Formula & Space group & Case & observed & Theory & Remark & Computed minimum direct band gap [eV] \\
\hline
In2AlPAs2 & Imm2 & (010) surface, 12.5 Å film & - & HSE06@PBE & - & 1.666 \\
hexagonal Na3P & P63/mmc & (0001) surface, 17.7 Å film & - & HSE03 & - & 0.855 \\
rutile magnesium fluoride & - & (001) surface, t_film = 6.0 Å & bulk MgF2 (P42/mnm): band gap = 12.2 eV & HSE06@PBE & - & 8.435 \\
Bi3SbTe6 & Cm & sheet, 1 layer & - & HSE06@PBE & - & 1.567 \\
ordered Sc₀.₂₅In₀.₅Al₀.₂₅N & #8 & - & - & hybrid DFT (HSE06) & - & 2.408 \\
SnGe₂N₄ & #11 & - & - & DFT (PBEsol) & - & 0.871 \\
ordered K₀.₈Na₀.₂Cl & #166 & - & - & DFT (PBE) & - & 4.949 \\
beryllium chloride (BeCl₂) & #164 & freestanding sheet, 2-layer stack & - & HSE06@PBE & - & 7.690 \\
RbO & #71 & (010) surface, t_film = 11.9 Å & - & DFT (PBE) & - & 1.088 \\
BiSbBr6 & R3 & sheet, 3 layers & - & PBE0@PBE & - & 3.838 \\
potassium chloride (KCl) & - & (110)-oriented film, ≈11-Å-thick layer & - & DFT (PBE) & - & 4.294 \\
Ga₃As₂Sb & #119 & (100) surface, t_film = 8.2 Å & - & r2SCAN+D3(BJ) & - & 0.921 \\
Sn2GeSeTe2 & P3m1 & (11-20) surface, 6.4 Å film & - & SCAN & - & 0.601 \\
GeSb₂Se₂Te₂ & #160 & freestanding sheet, 2-layer stack & - & HSEsol & doubtful: the gap is so narrow that the bands may be crossed or inverted & 0.222 \\
Hg₃S₂Te & #156 & (112̄0) surface, t_film = 8.8 Å & - & DFT (r2SCAN) & - & 0.970 \\
GaAl₂Sb₃ & #44 & (010) surface, t_film = 19.6 Å & - & DFT (PBEsol) & - & 1.003 \\